interstitial H near the interface of monoclinic HfO2(001) on amorphous SiO2, 6.3 Å into the amorphous SiO2 from interface 1, bonded to 1 O at charge +1, bonded to 1 Si at charge -1, Fermi level at the VBM of monoclinic HfO2, against H2 molecules by r²SCAN (remark: one site in one model; its depth differs with its charge; not checked against measurements) => E^f (q = -1) 4.78 eV
amorphous ternary oxide containing indium and gallium in a mole ratio of 3 to 1, O atom (bonded to 3 In and 1 Ga; 3.08 Å from the defect) at interstitial H (charge +1; as a hydroxyl; nearest metals In at 2.6 Å, In at 2.7 Å, In at 2.8 Å, In at 2.9 Å and In at 3.0 Å) by r²SCAN (remark: such values missed their lab check; a learned potential made the glass; includes a lasting rearrangement of the glass) => ¹⁷O QCC (C_Q) -1.29 MHz, quadrupole asymmetry parameter η 0.82
m-hafnium oxide, point defect Ta_Hf, total magnetization (μB): 0 for q = +1, 1 for q = 0 by HISS (remark: the host also self-traps holes; such values missed their lab check) => photoluminescence linewidth at 0 K for recombination of a valence-band hole with the defect in charge state 0 0.59 eV
isolated system of one neutral argon atom and one neutral niobium atom, vs. Ecm, classical scattering on the repulsive part of V(r), lowest state found by scalar-relativistic r2SCAN (remark: not checked against measurements) => momentum transfer cross-section σmt at a collision energy of 100 eV 4.18 Å², momentum transfer cross-section σmt at a collision energy of 300 eV 2.48 Å², momentum transfer cross-section σmt at a collision energy of 1000 eV 1.25 Å², momentum transfer cross-section σmt at a collision energy of 3000 eV 0.598 Å²